Simulation summary

crystal, space group, system, method, remark, result
"indium gallium oxide (amorphous, 1 In per 2 Ga)", -, "O atom (bonded to 3 In and 1 Ga at 1.88 to 2.43 Å), defect-free, quenched sample 4", LAK on r²SCAN geometries, such values missed their lab check; a learned potential made the glass, ¹⁷O quadrupole coupling constant (C_Q) -2.87 MHz
F diffusion along the Σ5 (001) twist grain boundary in fcc Rh, -, -, DFT (PBEsol), the same calculation in r2SCAN missed its lab check, "diffusion activation energy along [310], including any defect formation 1.44 eV; diffusion activation energy along [1̄30], including any defect formation 1.45 eV; activation energy in the easiest direction minus the bulk value -1.02 eV; ΔQ + E_seg for the direction of lowest activation energy, with ΔQ = Qgb − Q_bulk -2.37 eV"
TaAl3, I4/mmm, "D022 structure, under a constant hydrostatic tension of 2 GPa, in shear on (001) along [010], other stresses relaxed, stress and strain counted from the hydrostatic state", DFT (r2SCAN), past the first instability in r2SCAN, strain normal to the shear plane at 21% shear strain 3.6 %; strain normal to the shear plane at 24.5% shear strain 4.6 %; strain normal to the shear plane at 28% shear strain 5.9 %; strain normal to the shear plane at 29.7% shear strain 6.4 %; strain normal to the shear plane at 31.5% shear strain 7.0 %; strain normal to the shear plane at 33.2% shear strain 7.6 %
H_i near Al₂O₃/As-terminated GaAs(001), -, "1.0 Å into the GaAs from interface 2, the lower As-terminated (001) face of GaAs against Al2O3, bonded to 1 As at charge +1, bonded to 1 As at charge -1", DFT (r2SCAN), one site in one model; a metastable level in HSE06; the same calculation in HSE06 missed its lab check, "Et − Ev (+1/0), GaAs 0.74 eV; Et − Ev (0/-1), GaAs 0.41 eV"
"indium zinc oxide (amorphous, 1 In per 2 Zn)", -, "O atom (bonded to 4 Zn at 1.95 to 2.06 Å), defect-free, quenched sample 4", r²SCAN with semicore states, such values missed their lab check; a learned potential made the glass, ¹⁷O quadrupole coupling constant (C_Q) 2.09 MHz
Si-N bond breaking by HF(aq) plus H₃O⁺(aq) in SiBN modeled as a Si(OH)₃-NHBH₂ cluster, -, "3 further explicit waters, etchant at 1 mol/L, its parts already together, associative path", r²SCAN-D4/SMD//B3LYP-D4, this method missed its lab check, ΔGRC relative to isolated reactants (T = 25 °C) 19.3 kJ mol⁻¹
adsorbed SiCl₂N(C(CH₃)(NCH₃))(CH₃) on the Co/Si-terminated (110) surface of CoSi₂, -, -, rev-vdW-DF2, -, minimum bond length from adsorbed-species nitrogen to surface silicon 1.87 angstrom; minimum bond length from adsorbed-species nitrogen to surface cobalt 2.02 angstrom; minimum bond length from adsorbed-species carbon to surface cobalt 1.97 angstrom; minimum bond length from adsorbed-species silicon to surface cobalt 2.19 angstrom; shortest bond from adsorbate Si to surface Si 2.77 angstrom; d_max(C-N) within the adsorbate 1.51 angstrom
amorphous In-Ga-Zn oxide (In:Ga:Zn = 1:1:2), -, "O atom (bonded to 2 Ga and 1 Zn; 3.07 Å from the defect) (the lower in shift of 2 such) at an O vacancy holding one H (charge +1; as H on metal; the missing O was bonded to 2 Ga and 1 Zn; nearest metals Ga at 1.7 Å, Zn at 2.1 Å, Ga at 2.4 Å, Zn at 3.5 Å and Zn at 3.6 Å)", DFT (r2SCAN), "not checked against measurements; a learned potential made the glass; without the cell's charged background, about 0.2 eV higher per unit of positive charge; with the core hole its sign may differ", "initial-state oxygen 1s core-electron binding energy minus its mean value in the film without defects 0.62 eV; O 1s binding energy shift in the initial-state approximation, relative to the same atom without the defect 0.58 eV"
initially clean Al(110) with 2.2 O atoms added per nm², -, "recoil ejection of Al from the surface, kick along the outward normal to the Al atom, which has 6 Al-Al and 2 Al-O bonds to the surface and lies 1.29 Å below the highest atom, 0.90 nm² cell at 0 K", r²SCAN molecular dynamics, this method missed its lab check on differences between elements' cohesive energies; it probably has to squeeze past another atom, threshold recoil energy Eth 8.29 eV; threshold recoil energy / frozen-atom removal energy 1.54
I loss from SiH₂I₂* to give SiH₂I* and I* on the Si-terminated (112) facet of tetragonal-phase MoSi₂ already carrying 19.4 Mo adatoms per nm², -, 1.24 nm² cell, r²SCAN+rVV10//rev-vdW-DF2, "the same calculation in rev-vdW-DF2 missed its lab check on clean surfaces' barriers; the surface itself rearranges; the layer rearranges into a lower form than its reference; an adsorbed state may be short-lived; the path may rise further; only an estimate, as no saddle converged; a reactant or product has no intact minimum; further bonds break past the saddle", activation energy of the reverse reaction from the separately adsorbed products 4.28 eV
Ti(C₆H₆)₂ surface species on the silicon termination of C54-TiSi₂(111) with CH₃ preadsorbed at an areal density of 7.7 nm⁻², -, 1.82 nm² cell, rev-vdW-DF2, this method missed its lab check on clean surfaces; the surface itself rearranges, "adsorption energy, with more negative values meaning stronger binding -0.53 eV"
zincblende zinc(II) sulfide, -, "F incorporated on the S sublattice, with the pure elements as reservoirs", hybrid DFT (HSE06), not checked against measurements, E_form (EF at midgap) -0.95 eV; equilibrium charge state for a mid-gap Fermi level 1 e; energy of formation for net charge +1 with the electron chemical potential at the VBM -2.64 eV; energy of formation for net charge -1 with the electron chemical potential at the VBM 2.63 eV
reaction IrO(Cp)* → IrO* + (Cp)* on Ir(100), -, -, harmonic transition-state theory on RPBE//rev-vdW-DF2, "an adsorbate's ring lies on the surface, and has nearly left its metal", log10 k_fwd (s⁻¹) at 200 °C 10.1; log10 k_fwd (s⁻¹) at 300 °C 10.6; log10 k_fwd (s⁻¹) at 400 °C 11.0
tetragonal strontium titanium oxide, "I4/mcm, no. 140", "Tc incorporated on the Ti sublattice, charge +2, spin 1/2, about C1 symmetry, nucleus: Sr with 12 O at 2.65 to 2.87 Å, 3.42 Å from the atom with the most spin", r²SCAN on HSE06 geometries, some of the distortion may be the host's own; the isotropic part lacks core polarization, ⁸⁷Sr Fermi contact constant a -1.08 MHz; dipolar hyperfine coupling constant T of ⁸⁷Sr (A∥ = a_iso + 2T) -0.16 MHz
rutile stannic oxide, "P4₂/mnm, no. 136", "Ca incorporated on the Sn sublattice, charge +1, spin 3/2, about Cs symmetry, nucleus: Sn with 6 O at 1.98 to 2.13 Å, 2.13 Å from the atom with the most spin", DD-PBE0 on HSE06 geometries, the ground state is unsure, site spin magnetisation (Voronoi-cell integration) -0.007 electrons
the aqueous half-reaction [Ru(C2H6O7P2)(H2O)4]⁺ + e⁻ ⇌ [Ru(C2H6O7P2)(H2O)4], -, "ligand, in any protonation state: 1-hydroxyethane-1,1-diphosphonate", PBE0-D3(BJ)/SMD//B3LYP-D4 with 12 explicit outer waters, the method's mean absolute error on like measurements is 0.19 V, standard potential E° vs. SHE -0.11 V